According to r2SCAN, beta-silicon carbide(110) surface (10.8 Å thick hydrogen-passivated film) (remark: doubtful: it includes the strain energy of another functional's geometry) has a surface energy γ relative to the bulk crystal and gas-phase H2 of -0.067 J/m2.

According to PET-OMat-S (machine-learned potential), ordered Sn0.25Si0.75(11-20) surface (R3m) (6.1 Å thick hydrogen-passivated film) has a surface energy γ relative to the bulk crystal and gas-phase H2 of 0.047 J/m2.

According to optB88-vdW, the (10-11) surface of lonsdaleite (carbon) (4.8 Å thick hydrogen-passivated film) (remark: doubtful: it includes the strain energy of another functional's geometry) has a surface energy γ relative to the bulk crystal and gas-phase H2 of -0.658 J/m2.

According to PBEsol, ordered Sn0.5Ge0.5(110) surface (F-43m) (4.4 Å thick hydrogen-passivated film) (remark: doubtful: it includes the strain energy of another functional's geometry) has a surface energy γ relative to the bulk crystal and gas-phase H2 of 0.295 J/m2.

At the PET-OMat-S (machine-learned potential) level, Ge2Si(11-20) surface (P3m1) (5.9 Å thick hydrogen-passivated film) shows a surface energy γ relative to the bulk crystal and gas-phase H2 of 0.177 J/m2.

According to PBEsol, R8 germanium(11-20) surface (R-3) (6.2 Å thick hydrogen-passivated film) has a surface energy γ relative to the bulk crystal and gas-phase H2 of 0.485 J/m2.

At the PBE level, Ge5Si(11-20) surface (P3m1) (8.1 Å thick hydrogen-passivated film) shows a surface energy γ relative to the bulk crystal and gas-phase H2 of 0.297 J/m2.

At the SevenNet-l3i5 (machine-learned potential) level, Si3GeSn2(11-20) surface (P3m1) (6.3 Å thick hydrogen-passivated film) shows a surface energy γ relative to the bulk crystal and gas-phase H2 of 0.385 J/m2.

According to PBEsol, SnSi2(100) surface (I-4m2) (8.2 Å thick hydrogen-passivated film) has a surface energy γ relative to the bulk crystal and gas-phase H2 of 0.227 J/m2.

At the PBE level, the (0001) surface of hexagonal diamond Sn (P63/mmc) (7.7 Å film, hydrogen-capped) shows a surface energy γ relative to the bulk crystal and gas-phase H2 of 0.353 J/m2.

According to MACE-MPA-0 (machine-learned potential), the (10-10) surface of SiGe (R-3m) (4.6 Å film, hydrogen-capped) has a surface energy γ relative to the bulk crystal and gas-phase H2 of 0.291 J/m2.

According to PET-OMat-S (machine-learned potential), the (100) surface of Ge3Si (P-4m2) (13.9 Å film, hydrogen-capped) has a surface energy γ relative to the bulk crystal and gas-phase H2 of 0.209 J/m2.

According to PBEsol, SnSi2Ge3(010) surface (Cm) (8.1 Å thick hydrogen-passivated film) has a surface energy γ relative to the bulk crystal and gas-phase H2 of 0.287 J/m2.

According to LDA, silicon-I(110) surface (9.6 Å thick hydrogen-passivated film) has a surface energy γ relative to the bulk crystal and gas-phase H2 of 0.113 J/m2.

At the SevenNet-l3i5 (machine-learned potential) level, the (010) surface of SnGeSi4 (Imm2) (8.0 Å film, hydrogen-capped) shows a surface energy γ relative to the bulk crystal and gas-phase H2 of 0.268 J/m2.

According to LAK, ordered Si0.5Sn0.5(110) surface (F-43m) (6.4 Å thick hydrogen-passivated film) (remark: doubtful: it includes the strain energy of another functional's geometry) has a surface energy γ relative to the bulk crystal and gas-phase H2 of 0.216 J/m2.

At the MACE-MPA-0 (machine-learned potential) level, SnGe2(11-20) surface (P3m1) (6.3 Å thick hydrogen-passivated film) shows a surface energy γ relative to the bulk crystal and gas-phase H2 of 0.347 J/m2.

At the PBEsol level, ordered Sn0.25Si0.25Ge0.5(11-20) surface (P3m1) (4.1 Å thick hydrogen-passivated film) shows a surface energy γ relative to the bulk crystal and gas-phase H2 of 0.273 J/m2.

According to PET-OMat-S (machine-learned potential), ordered Ge0.25Si0.75(11-20) surface (P3m1) (5.8 Å thick hydrogen-passivated film) has a surface energy γ relative to the bulk crystal and gas-phase H2 of 0.116 J/m2.

At the SevenNet-0 (machine-learned potential) level, the (11-20) surface of SnGe3 (R3m) (8.3 Å film, hydrogen-capped) shows a surface energy γ relative to the bulk crystal and gas-phase H2 of 0.108 J/m2.

At the PBE level, Sn2SiGe3(010) surface (Cm) (8.4 Å thick hydrogen-passivated film) (remark: doubtful: it includes the strain energy of another functional's geometry) shows a surface energy γ relative to the bulk crystal and gas-phase H2 of 0.346 J/m2.

At the PBE level, ordered Sn0.4Ge0.6(100) surface (C2/m) (18.7 Å thick hydrogen-passivated film) shows a surface energy γ relative to the bulk crystal and gas-phase H2 of 0.443 J/m2.

At the r2SCAN level, GeSi5(010) surface (Imm2) (5.8 Å thick hydrogen-passivated film) (remark: doubtful: it includes the strain energy of another functional's geometry) shows a surface energy γ relative to the bulk crystal and gas-phase H2 of 0.147 J/m2.

At the PBE level, the (10-10) surface of SnC (P63mc) (9.2 Å film, hydrogen-capped) (remark: doubtful: it includes the strain energy of another functional's geometry) shows a surface energy γ relative to the bulk crystal and gas-phase H2 of -0.186 J/m2.